DFT results

| compound | symmetry | system | theory | remark | result |
|---|---|---|---|---|---|
| monoclinic hafnium oxide | P2₁/c | Si_Hf–Si_Hf pair, net spin moment: 1 μB for charge +1, 0 μB for charge 0 | r2SCAN meta-GGA | such values missed their lab check | effective harmonic phonon energy of the q = +1 potential energy curve in the +1/0 configuration coordinate diagram 26 meV; energy released on relaxing charge state 0 from the equilibrium geometry of charge state +1 to its own 1.46 eV; Huang–Rhys factor in charge state 0, starting from the geometry of charge state +1 40; effective harmonic phonon energy of the q = 0 potential energy curve in the +1/0 configuration coordinate diagram 32 meV; PL FWHM (0 K, electron capture, initial charge +1) 0.62 eV |
| Y₂O₃ (bixbyite), (111) surface, no adsorbates | - | reaction Y(CF3COO)3* + 3 H* (on O) → Y vacancy holding 3 H + Y(CF3COO)3(g) at a top Y atom (originally bonded to 5 O), 1.94 nm² supercell | rev-vdW-DF2//r2SCAN+rVV10 | not checked against measurements; a state may be metastable | energy to desorb the etch product 5.64 eV |
| hydrogen-passivated Si(110) surface with one H per outermost Si atom | - | surface Si atom (bonded to H and 2 Si, and to O of the adsorbate; 0.3 Å above the adsorbate-free surface's top heavy atom; one of 2 alike) beside reacted RuO4 (split into HO3Ru (with H from the slab, on Si) and O (on Si)), adsorbed at an areal density of 0.80/nm² | HSE06 ΔSCF on r2SCAN+rVV10 geometries | its lab check passed, but had no case like this; other products may be lower | Si 2p3/2 binding energy (referenced to the vacuum level of the adsorbate-free surface, calibrated to one measured line) 104.58 eV; Si 2p3/2 chemical shift referenced to the substrate's own Si 2p3/2 line 0.62 eV |
| Al(CH₃)F* dissociation to AlF* + CH₃* on NiAl(100)-Al | - | - | r2SCAN+rVV10//rev-vdW-DF2 | this method puts whole depositions too far uphill | energy of reaction with all species adsorbed separately -0.26 eV |
| ferroelectric o-phase (Pca21) ZrO₂ (001) layer between two grounded W (110) contacts | - | 8 cation planes thick, bcc W strained to fit the film, abrupt single-domain model, polarization counted from cubic fluorite, with 1/2 O added and 1/2 H added for each outermost cation at its top interface | RPBE on r2SCAN+rVV10 geometries | not checked against measurements | ferroelectric modulation of the two-interface mean electron barrier (P↑ minus P↓) -0.19 eV; energy asymmetry between the polar states, E(P_up) − E(P_down) 0.20 J m-2 |
| CoCl2(10-14) with one added CoCl2 unit | - | reaction Co(hfac)* + Cl* → CoCl(hfac)(g) at the added Co atom (originally bonded to 4 Cl), 1.49 nm² cell | RPBE//r2SCAN+rVV10 | not checked against measurements; its electronic state is in doubt | energy to desorb the etch product 0.03 eV |
| aqueous acid hydrolysis of the Si-H bond of Si(SiH₃)₂F-H, a cluster model of silicon, with H₃O⁺ | - | microsolvated by 3 extra waters, 1 mol/L etchant, associative route | r2SCAN-D4/SMD//B3LYP-D4 | this method missed its lab check; probably too high, as the hydronium must stay beside the bond | reactant-complex free energy at 25 °C, referenced to the free reactants 36.9 kJ/mol; ΔG(INT) vs. separated reactants (adduct, 25 °C) 65.2 kJ/mol; G(TS2) − G(separated reactants) for Si–H cleavage with 2 H transfers at 25 °C 87.7 kJ/mol; ΔG(separated reactants → product complex) at 25 °C -40.9 kJ/mol |
| AlH₂Cl(ads) on RuAl(110) with Al/Ru termination | - | - | rev-vdW-DF2 | this method missed its lab check | E_ads (negative if bound) -3.84 eV; formation energy with Al(s), HCl(g) and H₂(g) as reference states -4.02 eV |
| SiO₂(101) surface in the α-cristobalite phase with a silanol number of 4.9 OH/nm² (single silanols) | - | etch step (*NH)SiF3 + HCl(g) → *NH2 + SiClF3(g) (HCl breaking the last Si-N back bond), cell area 1.63 nm² | r2SCAN+rVV10 | the reference surface relaxed to a lower form | energy of the highest occupied state of the initial slab, referenced to vacuum -7.88 eV; vacuum-aligned LUMO level of the starting slab -1.61 eV; vacuum-referenced energy of the slab's highest occupied state after reaction and desorption of any volatile product -7.45 eV; lowest unoccupied energy level of the slab relative to vacuum after the reaction step and removal of any gaseous product -1.41 eV |
| cobalt (Co) | P6₃/mmc | freestanding 3.96-nm-thick (0001)-oriented thin film, 20-layer slab at 300 K, current in the [11-20] direction, from site projections within atomic spheres | DFT (PBEsol) | - | layer-resolved ballistic conductance fraction (layer 7 from the top) 5.0 %; layer-resolved ballistic conductance fraction (layer 8 from the top) 5.0 %; layer-resolved ballistic conductance fraction (layer 9 from the top) 5.0 %; layer-resolved ballistic conductance fraction (layer 10 from the top) 5.0 % |
| 6-cation-layer free-standing (0001) slab of hexagonal wurtzite GaN (P63mc) | - | 2×2 slab, F⁻ on the positive side and H⁺ on the negative side, each at a coverage of 4 per 35 Å² | r2SCAN+rVV10 | not checked against measurements; the relaxation didn't fully converge; includes the effect of the field from its faces' net charge | excess stress per surface in the direction of the 6.37 Å cell edge (positive values tensile) 2.62 N/m; excess stress per surface transverse to the 6.37 Å cell edge (positive values tensile) 2.51 N/m; magnitude of the shear component of the excess stress per face along the 6.37 Å axis 0.00 N/m |
| additional zinc atom in the amorphous Y₂O₃ matrix | - | q = +2 e, averaged over the simulation cells | r2SCAN meta-GGA | a learned potential made the glass | Bader charge of zinc (Zn) at the beginning of the diffusion hop 1.23 e; initial-state total magnetic moment for migration 0.0 μ_B; distance between Zn and the closest neighboring atom in the initial configuration for migration 1.88 Å; lattice strain energy of the amorphous network before the migration jump 1.06 eV |
| (0001)-oriented wurtzite-phase ZnO, surface-hydroxylated to 5.6 bridging OH groups/nm² | - | surface Zn atom (bonded to 3 O, and to N of the adsorbate; 1.3 Å below the adsorbate-free surface's top heavy atom) beside intact adsorbed HNMe2, adsorbed at an areal density of 0.92/nm² | r2SCAN ΔSCF on r2SCAN+rVV10 geometries | the slab has an unscreened polarization field; a bond of the surface opens | Zn 2p3/2 XPS shift due to final-state effects, measured from the substrate's own peak 0.03 eV |
| an NbOI2-type monolayer of NbOCl2 | - | at -2% strain along the metal-oxygen chain axis with the other axis held, in a form with no polar shift, on the polar form's lattice | r2SCAN meta-GGA | not checked against measurements | energy referenced to the polar configuration 0.7 meV per 8-atom cell |
| outward diffusion of B at the TiN(100) surface | - | 1.4 B/nm², subsurface (≤ 2.15 Å deep) → surface, most stable site of each | RPBE + harmonic transition-state theory on rescaled rev-vdW-DF2 geometries and vibrations | not checked against measurements; magnetic, but relaxed without spin; the highest saddle may be that of a move along the surface; the saddle leads to a state with a displaced host atom | lg(k/s⁻¹) at 200 °C 10.2; lg(k/s⁻¹) at 300 °C 10.7; lg(k/s⁻¹) at 400 °C 11.1 |
| restructured amorphous Si₃N₄ with fluorine and NH | - | one impact of a neutral 25 eV Cl atom, incident along the surface normal, on a trajectory passing 1.77 Å from the H atom 0.7 Å above the top and 1.30 Å from the N atom at the top, substrate at 0 K | r2SCAN meta-GGA | not checked against measurements; a longer run might end differently; one trajectory, not a mean; a learned potential made the glass | lasting ΔE: relaxed slab with Cl and whatever it lost, at rest, minus pristine slab and free Cl -0.82 eV |
| diniobium nitride (Nb₂N) | P-31m | C bound to the N vacancy, the lowest of the inequivalent N sites, C coordinated by 6 Nb, vacancy formation included, C supplied by CH₄ releasing H₂, removed N to the pure element | RPBE on rescaled r2SCAN geometries | not checked against measurements | heat of solution without zero-point correction 2.02 eV; impurity solution energy after r2SCAN zero-point correction 1.48 eV |
| non-crystalline In–Ga–Zn oxide with [In]:[Ga]:[Zn] = 2:1:1 | - | In atom (bonded to 6 O; 3.63 Å from the defect) at interstitial H (charge -1; as a hydroxyl; nearest metals Ga at 2.4 Å, In at 2.5 Å, Ga at 2.7 Å, Zn at 2.7 Å and In at 2.7 Å) | HSE06 on r2SCAN geometries | such values missed their lab check, which had only other elements; a learned potential made the glass; metals trap two of the electrons, and in HSE06 such forms are almost never as stable as charge +1; includes a lasting rearrangement of the glass | ¹¹⁵In quadrupolar coupling constant C_Q 46 MHz |
| platinum dialuminide (PtAl₂) | Fm-3m | Sᵢ center, S on the Pt site with the host atom pushed off it, p(H₂S) = p(H₂) = 1 bar, assuming no compound formation | r2SCAN+rVV10 on rescaled r2SCAN geometries | not checked against measurements; the lowest interstitial has a host atom off its site, which may take a high barrier to reach; in the undisturbed crystal it would dissolve less, bind to vacancies much more strongly and perhaps move faster; beyond the dilute limit, so only a formal value | common logarithm of the equilibrium S-to-host atom ratio in solid solution at 100 °C 1.4; common logarithm of the equilibrium S-to-host atom ratio in solid solution at 400 °C 0.0; common logarithm of the equilibrium S-to-host atom ratio in solid solution at 800 °C -0.5 |
| gas-phase proton-transfer reaction Sn(CH₃)₄ + CH₃SH → Sn(CH₃S)(CH₃)₃ + CH₄ | - | - | transition-state theory with Eckart tunneling on PBE0-D3(BJ)//ωB97X-D3(BJ) | the same calculation in ωB97M-V missed its lab check on rates | log10 of the bimolecular rate constant in cm³/(molecule·s) at 100 °C (high-pressure limit) -33.5; log10 of the bimolecular rate constant in cm³/(molecule·s) at 200 °C (high-pressure limit) -29.5; log10 of the bimolecular rate constant in cm³/(molecule·s) at 300 °C (high-pressure limit) -26.7; log10 of the bimolecular rate constant in cm³/(molecule·s) at 400 °C (high-pressure limit) -24.7 |
| hydroxyl-covered (0001) face of alpha-Al₂O₃ bearing 15.3 bridged OH groups per square nanometre | - | O atom (in C4H10AlO4; bonded to 2 O) of the adsorbed product of the step O-AlMe(OiPr)* + O3 → O-Al(OiPr)(OOOMe)* (earlier: AlMe2(OiPr) monomer binds at O-H and loses Me as CH4), adsorbed at an areal density of 0.73/nm² | r2SCAN on r2SCAN+rVV10 geometries | the product may have lower forms; less sure, as electrons probably drifted into a level that the hole pulls down | net Bader charge of the core-ionized oxygen atom, core-hole charge included 0.00 e; Bader electrons gained by the adsorbate upon core-hole creation (overestimates the charge transfer) 0.10 |
| antipolar orthorhombic (Pbca) ZrO₂ co-doped with 6.25 cat.% Ge and 6.25 cat.% Ce | - | 0 GPa, Zr₂₈Ge₂Ce₂O₆₄ quasirandom supercell, single configuration | HSE06 on r2SCAN+rVV10 geometries | not checked against measurements | energy relative to the polar orthorhombic Pca2_1 phase 28.4 meV per formula unit |
| monoclinic zirconia | - | V_O–La_Zr pair, charge +2, spin 1/2, on the O site with 3 Zr at a mean 2.09 Å, about C1 symmetry, nucleus: Zr with 7 O at 2.04 to 2.25 Å, 2.21 Å from the atom with the most spin | r2SCAN on HSE06 geometries | the isotropic part is numerically unsure by about 3 MHz; the isotropic part lacks core polarization; in a test radical the isotropic part was over 25% off the all-electron value | ⁹¹Zr isotropic hyperfine coupling constant 8.39 MHz |
| HfO₂:Ba (6.25 cat%) in the monoclinic P21/c phase with compensating V_O on 3.12% of sites | - | on a (111) polar-phase template at 0% epitaxial strain, in its own energetically favored orientation, one Hf₃₀Ba₂O₆₂ quasirandom configuration | r2SCAN+rVV10 | not checked against measurements; the monoclinic phase is strongly distorted | ⟨ε^S⟩, static relative permittivity 30.7; clamped static ε_⊥, with the long axis at approx. 55° and the twofold axis at approx. 55° to the film normal and the normal within its acute angle 21.1; direction-averaged optical permittivity 4.51; smallest principal component of the clamped static dielectric tensor 17.1; intermediate principal low-frequency dielectric constant at constant strain, ionic plus electronic 24.8; highest principal component of the static clamped-strain permittivity 50.1 |